DFT results

r²SCAN (on a learned potential's structure, mesh ang: 24) gives a Σ = 3 (112) boundary in copper with one S_Cu per 2× cell at the site of large free volume a segregation energy normalised per defect of -0.55 eV.